## Cu2O(100) slab with 5.6 bridge-bonded OH per nm² (native Cu oxide model), reaction O-H* + Ru(acac)2(CO)2 → O-Ru(acac)(CO)2* + Hacac (Ru(acac)2(CO)2 = bis(acetylacetonato)dicarbonylruthenium), in-plane cell area 1.43 nm²
r²SCAN+rVV10 results
remark: this method missed its lab check on barriers; a higher saddle may lie on the way; an unconfirmed saddle
activation energy from the adsorbed state: 1.20 eV
ΔE_TS (vs. separated reactants): 0.06 eV

## Pt transport along the Σ9 (221) symmetric [1-10]-tilt grain boundary in face-centered cubic Cu
DFT (PBEsol) results
remark: the same calculation in r2SCAN missed its lab check; may depend on the cell's width
migration energy of the Pt interstitial or interstitialcy along [11-4]: 0.98 eV

## GaMe3 adsorbed on bare β-Si3N4(0001), coverage 0.67 per nm², reacted: split into Ga (on N) and 3 × CH3 (on Si), 3 Ga-C bonds opened
ωB97M-V//r²SCAN+rVV10 results
remark: not checked against measurements; the surface is metastable, as it has a lower form
reactive adsorption energy from the gas (negative if exothermic): -7.30 eV

## platinum (Pt) in Fm-3m, Li(Pt) defect
DFT (PBEsol) results
remark: this method missed its lab check
ΔE_f at a hydrostatic volume change ΔV/V_0 = -1.5%: -107 meV
ΔE_f at a hydrostatic volume change ΔV/V_0 = +1.5%: 93 meV
change in defect formation energy at -2% biaxial strain in the (111) plane: -102 meV
change in defect formation energy at +2% biaxial strain in the (111) plane: 111 meV
ΔE_f at -1% strain under uniaxial stress along [100]: -12 meV
ΔE_f at +1% strain under uniaxial stress along [100]: 11 meV

## amorphous SiO2 with 2.1 OSiMe3 and 2.1 OH per nm², etch step (*O)3Si(OH) + HF(g) → (*O)2SiF(OH) + *OH (HF breaking the Si-O back bond), at the Si that starts bonded to O at 1.60, O at 1.61, O at 1.62 and O at 1.65 Å, whose 1.60 Å bond breaks, 1.45 nm² cell
r²SCAN+rVV10 results
remark: this method missed its lab check on barriers; one patch of a glass that a learned potential made; one site of one small amorphous model
activation barrier relative to the adsorbed reactants: 1.42 eV
transition state energy E_TS referenced to the free reactants: 0.94 eV
reverse activation barrier: 0.49 eV

## amorphous InGaZnO4, O atom (bonded to 3 Ga and 1 Zn; 3.10 Å from the defect) at an O vacancy holding two H (charge 0; as two H on metals; the missing O was bonded to 2 In, 1 Ga and 1 Zn; nearest metals Ga at 2.1 Å, In at 2.2 Å, Zn at 2.3 Å, In at 2.5 Å and Zn at 3.2 Å)
DFT (r2SCAN) results
remark: such values missed their lab check; a learned potential made the glass
C_Q(¹⁷O): 2.17 MHz
electric-field-gradient (EFG) asymmetry η: 0.79

## polar orthorhombic (Pca21) ZrO2 with Ge on 3.12% of the cation sites, stress-free, one quasi-random Zr31GeO64 cell, single domain, axis 1 the long one and 3 along the polarization as counted from fluorite
DFT (PBEsol) results
remark: not checked against measurements
elastic stiffness C11: 338 GPa
elastic stiffness C22: 367 GPa
elastic stiffness C33: 365 GPa
elastic stiffness C23: 126 GPa
elastic stiffness C13: 105 GPa
elastic stiffness C12: 132 GPa

## quartz-type germanium(IV) oxide, B(Ge) defect, charge 0, spin 1/2, about C1 symmetry, nucleus: Ge with 4 O at 1.74 Å, 4.43 Å from the atom with the most spin
r²SCAN on HSE06 geometries results
remark: the isotropic part lacks core polarization
isotropic component of the germanium-73 hyperfine tensor: 0.88 MHz
b(⁷³Ge) (hyperfine tensor with A∥ = a + 2b): -0.03 MHz

## amorphous Al2O3 bearing 7.2 OH groups per square nanometer, surface O atom (bonded to H and Al, and to Ga of the adsorbate; level with the adsorbate-free surface's top heavy atom) beside intact adsorbed GaCl3, θ = 0.90 nm⁻²
r²SCAN+rVV10 results
remark: one small patch, and a learned potential made the glass; the surface is metastable, as it has a lower form; a bond of the surface opens
oxygen–hydrogen bond length: 0.96 angstrom
oxygen–aluminum bond length: 1.82 angstrom
interatomic distance of the O-Ga bond (substrate to adsorbate): 1.90 angstrom

## elemental rhodium (Rh) in Fm-3m, freestanding 0.67 nm (110) film, 5 atomic planes, ordered array of 9.8 F adatoms per nm² on the upper surface, at 300 K, current flow in the [1-10] direction
RPBE on rescaled r²SCAN geometries results
remark: not checked against measurements; functionals differ widely on its moments
ballistic conductance per unit width G/W: 14.1 G₀/nm
G_ballistic/A: 1.60 ×10¹⁵ S/m²
ballistic conductance per unit area relative to bulk: 0.710
bulk-normalized conductivity (CRTA, same τ as bulk): 0.429
ballistic conductance relative to the clean film along the same crystal direction: 0.942

## polar orthorhombic (Pca21) HfO2 with Sc on 9.38% of the cation sites and P on 9.38% of the cation sites, stress-free, one quasi-random Hf26Sc3P3O64 cell
r²SCAN+rVV10 results
remark: not checked against measurements
a-axis lattice parameter: 5.263 angstrom
b lattice parameter: 5.003 angstrom
c-axis lattice constant: 5.055 angstrom

## surface reaction cyclo[CH(CH2CH3)CH2CH2CH2CH2](ads) → cyclo[C(CH2CH3)CH2CH2CH2CH2](ads) + H(ads) on Mo(110)
RPBE//rev-vdW-DF2 results
remark: not checked against measurements
energy change of the surface reaction, each species adsorbed on its own: 0.25 eV

## amorphous InGaZnO_x (In/Ga/Zn molar ratio 5/1/6), In atom (bonded to 4 O; to 5 O without the defect; 2.25 Å from the defect) at an O vacancy (charge +2; the missing O was bonded to 4 In; nearest metals In at 1.7 Å, In at 2.1 Å, In at 2.3 Å, In at 2.5 Å and Zn at 3.2 Å)
LAK on r²SCAN geometries results
remark: such values missed their lab check, which had only other elements; a learned potential made the glass; includes a lasting rearrangement of the glass
¹¹⁵In nuclear quadrupole coupling constant (C_Q): 262 MHz

## Si on the Al site at the Σ3 (111)[1-10] symmetric tilt grain boundary of CsCl-type NiAl, number of solute atoms per unit GB area = 3.52 nm⁻²
r²SCAN + Landauer transport results
remark: this method missed its lab check on pure metals' clean boundaries; may not be converged
impurity-induced excess boundary resistance (resistance × area): 0.086 fΩ m²
resistance–area product (RA): 0.786 fΩ m²
average probability of electron reflection: 45.9 %
ballistic Landauer conductance per unit area: 0.5842 ×10¹⁵ S/m²

## bare (10-10) face of AlN, surface N atom (bonded to 3 Al, and to Si of the adsorbate; 0.2 Å above the adsorbate-free surface's top heavy atom) beside reacted SiMe2(NMe2)2 (split into C4H12NSi (on Al and N) and C2H6N (on Al)), θ = 1.08 nm⁻²
r²SCAN on r²SCAN+rVV10 geometries results
remark: other products may be lower
ground-state Bader charge of N: -2.38 e
N Bader charge (core-hole state, incl. hole charge): -1.77 e

## amorphous SiOCN with 11 at.% H (Si40O40N18C10H14 model), one Ne atom
transition-state theory on PBE0-D3(BJ) on r²SCAN+rVV10 geometries results
remark: not checked against measurements; the glass is a bond-switching model; uncertain by an order of magnitude or more; a real film may be far more permeable; in some cells the top is approximate, as no saddle converged
lg P at 25 °C (permeability P in mol/(m·s·Pa), dilute permeant, median over 5 cells): -19.8
lg P at 200 °C (permeability P in mol/(m·s·Pa), dilute permeant, median over 5 cells): -17.5
lg P at 400 °C (permeability P in mol/(m·s·Pa), dilute permeant, median over 5 cells): -16.4